DFT results

1. Cs3Ca2Cl7 in I4/mmm, no. 139: TDDFT on the F centre (PBE0, in an embedded cluster) F-band splitting from TDDFT 0.91 eV